Computed values

compound	case	functional	Ru-O bond length in the transition state (breaking bond) [Å]	rigid-slab imaginary frequency at the first-order saddle point, given as a positive number [1/cm]	q_ads(TS), net Bader charge [e]	zero-point energy contribution to the forward activation barrier [eV]
surface step Ru(CH₃C(O)CHC(CH₂)O)(acac)2* → Ru(acac)2* + CH₃C(O)CHC(CH₂)O* on the Ru(10-11) surface	acac: acetylacetonate	rev-vdW-DF2	2.45	47	-1.82	-0.05